DFT results

1. low-density non-crystalline InGaZnO₄ (mass density 4.75 g/cm³), O atom (neighbours Ga at 1.86 Å (which has 4 O), Zn at 2.04 Å (4 O), Zn at 2.12 Å (4 O), In at 2.34 Å (6 O)), non-defective cell, melt-quench realization 8: HSE06 ΔSCF on r2SCAN geometries (remark: not checked against measurements; a learned potential made the glass) ΔEB(O 1s) with respect to the pristine-film O average -0.22 eV